| Formula | Space group | Case | Theory | Result |
|---|---|---|---|---|
| Ag4Au4Sn | I4/mmm | 119Sn Mössbauer spectrum | r²SCAN | δIS (Sn, rel. to CaSnO₃ or SnO₂) 2.03 mm/s; electric quadrupole splitting at the tin nucleus 0.09 mm/s |
| Sr3In3Sn2 | Cmcm | 119Sn Mössbauer spectrum | r²SCAN | δIS (Sn, rel. to CaSnO₃ or SnO₂) 2.02 mm/s; electric quadrupole splitting at the tin nucleus 0.58 mm/s; Vzz(Sn) -6.47 ×10²¹ V/m²; ηQ(Sn) 0.75 |